Computed values

titanium carbide [P-6m2] by HISS → density of electronic states g(E) within roughly 0.2 eV on either side of the Fermi level 0.104 states/eV per atom
ordered BeCdSe1.5Te0.5 [C2] by HSEsol → computed band gap Eg 2.32 eV
LaInWO6 [P312] by GAM (remark: doubtful) → direction-averaged hole mass mh (harmonic mean) 3.051 mₑ
NiPdZn10 [Imm2], under uniaxial strain of +1.5% in the [010] direction by PBEsol+DMFT → maximum long-time d-shell magnetic moment in the paramagnetic phase 0.030 μ_B, largest instantaneous d-electron local moment 0.871 μ_B, m*/m_band 1.052
Pb3CdSe4 [Amm2], under an applied pressure of 1 GPa by GW (G₀W₀@HSE06) → computed band gap Eg 0.90 eV
Cr2HfVN4 [R3m] by PBEsol+DMFT → maximum long-time d-shell magnetic moment in the paramagnetic phase 2.496 μ_B, largest instantaneous d-electron local moment 2.808 μ_B
ordered Sr0.5Ca0.5Ni4Sn2 [I422], (110) plane strained biaxially by +2.4%, remaining dimensions unchanged by GGA-PBEsol → density of electronic states g(E) within roughly 0.4 eV on either side of the Fermi level 0.776 states/eV per atom, strain energy 14.35 meV atom⁻¹, mean in-plane stress (negative in compression) 5.667 GPa
Y5LiIn4 [P4/mmm], under uniaxial strain of +0.8% in the [100] direction by PET-OMat-S (machine-learned potential) → average volume per atom 26.4 Å^3/atom
ordered BaN3I0.5Br0.5 [Pm] by r²SCAN → average volume per atom 21.9 Å^3/atom
Cu2MnGeS4 [I-42m], biaxially strained by +2% in the (001) plane by HSE → computed band gap Eg 1.63 eV; vs experimental value: unstrained Cu2MnGeS4 (Pmn21): band gap = 1.9 eV
AuGe4 [P3121] by GGA-PBEsol → density of electronic states g(E) within roughly 0.4 eV on either side of the Fermi level 0.439 states/eV per atom
ordered Al0.5Ga1.5NAs [R3m] by LDA → density of electronic states g(E) within roughly 0.2 eV on either side of the Fermi level 0.130 states/eV per atom
Mg2ZnSnO4 [C2/m] by HSE (remark: doubtful: it includes the strain energy of another functional's geometry) → formation energy from the elements -1.78 eV atom⁻¹
TaAg5 [P4/mmm] by SevenNet-l3i5 (machine-learned potential) → formation energy from the elements 0.13 eV atom⁻¹
VGeO4 [Pmmn] by PET-OMat-S (machine-learned potential) → shear sound speed (polycrystalline) 4.779 km s⁻¹, Debye temperature from elastic constants 734.7 K
Ca5Al4Sn [P4/mmm] by MACE-MPA-0 (machine-learned potential) → average volume per atom 25.9 Å^3/atom
CaLaCo4Ge4 [P4/mmm] by rev-vdW-DF2 (remark: doubtful: it includes the strain energy of another functional's geometry) → formation energy from the elements -0.55 eV atom⁻¹
CaV3O8 [C2/m] by HSE → largest atomic spin magnetic moment 0.939 μ_B
KIrSe2 [R-3m] by HSE → computed direct band gap 2.130 eV, GH 35.93 GPa, E_VRH 90.67 GPa, stiffness matrix element C11 156.3 GPa, stiffness matrix element C12 44.16 GPa, stiffness matrix element C13 34.91 GPa
Rh8Au [I4/mmm], (001) plane strained biaxially by -3%, remaining dimensions unchanged by GGA-PBEsol → density of electronic states g(E) within roughly 0.2 eV on either side of the Fermi level 1.417 states/eV per atom, strain energy 52.94 meV atom⁻¹, mean in-plane stress (negative in compression) -22.00 GPa
Ti5Pt3Ni2Ge5 [C2] by HSE → computed band gap Eg 1.06 eV
AgGa2S3Br [Cm], using the AgGa2S3I cell parameters by r²SCAN → GH 16.25 GPa, E_VRH 41.67 GPa, νH 0.282, longitudinal acoustic velocity (polycrystalline average) 3.626 km s⁻¹, shear sound speed (polycrystalline) 1.999 km s⁻¹
2H-strontium nickelate by r²SCAN → average volume per atom 11.9 Å^3/atom
TaCo6Ge5 [Cmmm] by GGA-PBEsol → magnetization M 0.17 μ_B/atom